First-principles data

[r2SCAN] RhPt3Ga in Cmcm: energy of formation = -0.3 eV/atom
[r2SCAN+rVV10] CuSbS3 in R-3, antimony-121 Mössbauer spectra: isomer shift against InSb (Sb) = 1.19 mm/s, quadrupole coupling (Sb) = -0.30 mm/s, field gradient Vzz (Sb) = 0.68 ×10²¹ V/m², field gradient's asymmetry (Sb) = 0.00
[r2SCAN] Y2ScPd9 in P4/mmm: mean interband ε2 from 800 to 2500 nm = 6.8
[r2SCAN] WPt9Al2 in P4/mmm: nearest neighbours (Pt–Al) = 2.69 Å, nearest neighbours (Pt–Pt) = 2.75 Å, nearest neighbours (W–Pt) = 2.75 Å
[r2SCAN+U] Li2MnCl6 in P2_1/c: magnetisation = 0.18 T
[r2SCAN] Y5Ir2Ge in I4/mcm: electrons outside the atoms per formula unit = 0.06
[r2SCAN] La3Rh8Pd in R-3m: permittivity at 633 nm (ε1) = -10, permittivity at 633 nm (ε2) = 29
[r2SCAN] La2HfRh4As3 in P-4m2: electrons per atom (filled shells, Rh 4d) = 8.3, band centre from the Fermi level (filled shells, Rh 4d) = -2.94 eV, electrons per atom (filled shells, As 4s) = 1.5, band centre from the Fermi level (filled shells, As 4s) = -11.97 eV, electrons per atom (filled shells, As 4p) = 3.5, band centre from the Fermi level (filled shells, As 4p) = -4.27 eV
[r2SCAN+rVV10] C22H17As in P21: volume = 10 Å³/atom
[r2SCAN+U shifted to the HSE06 gap] Hg2Co3O8 in P-1: refractive index at 589 nm (at 18° from c) = 3.26, refractive index at 589 nm (at 33° from a) = 3.66, refractive index at 589 nm (at 46° from b) = 4.05
[r2SCAN] Ti5WMn6 in Cmmm: states at the Fermi level = 0.73 per eV per atom
[r2SCAN+U] NaZnVF6 in P-31c: electron mass (in the ab plane) = 11 m_e
[r2SCAN] Ti2CrPd in P4/mmm: bulk modulus = 150 GPa
[r2SCAN] CaAu11Ge in C2/m: permittivity at 633 nm (ε1) = -11, permittivity at 633 nm (ε2) = 13
[r2SCAN+U+rVV10] CsYNiCl6 in P312: effective density of valence states at 300 K = 5e+20 per cm³, distance to the next valence band of its spin = 0.00 eV, distance to the valence top of the other spin = 0.28 eV
[r2SCAN+U] MnIn2F5 in Pbcn: states at the Fermi level = 0.21 per eV per atom